DFT results

Calculations on a pair made of a Zr substitutional on Al and a H interstitial defect (Zr<sub>Al</sub>–H<sub>i</sub>) in sapphire (Al<sub>2</sub>O<sub>3</sub>) (charge +1, spin 1/2, about C1 symmetry, nucleus: O with 1 H at 1.59 Å and 4 Al at 1.90 to 2.04 Å, 1.59 Å from the atom with the most spin) with DFT-HSE06 (remark: this charge is never the stable one) yield a net p spin on the atom (in its PAW sphere) of 0.129 electrons.
With optB88-vdW//rev-vdW-DF2, we obtain for N(CH<sub>3</sub>)<sub>2</sub> on Al/Cu-terminated θ-CuAl<sub>2</sub>(101) (remark: the same calculation in rev-vdW-DF2 missed its lab check) a formation energy (against CH4(g), NH3(g) and H2(g)) of 0.70 eV.